Computed values

## one NH3 molecule on suspended monolayer h-BN containing an 16-atom pore of four rings fused as in pyrene, edged by 10 atoms each terminated with one H, the relaxed defect's two sides differ, and one is called the upper, in its physisorption well on the upper side on the way in
r2SCAN+rVV10 results
theoretical Γ–Γ electronic gap with 122 membrane atoms per supercell: 4.95 eV

## one Ar atom on free-standing monolayer 1H-MoSe2 with one Se vacancy in the upper face, in its physisorption well on the way out below
HSE06-D3(BJ) on r2SCAN+rVV10 geometries results
theoretical Γ–Γ electronic gap with 80 membrane atoms per supercell: 1.59 eV

## one O atom on free-standing monolayer h-BN with a 21.8° tilt grain boundary of pentagons and heptagons containing B–B bonds, from-above landing site, relaxed defect with distinguishable upper and lower sides
HSE06-D3(BJ) on r2SCAN+rVV10 geometries results
remark: the gap may be that of the cell's other boundary
theoretical Γ–Γ electronic gap with 96 membrane atoms per supercell: 4.31 eV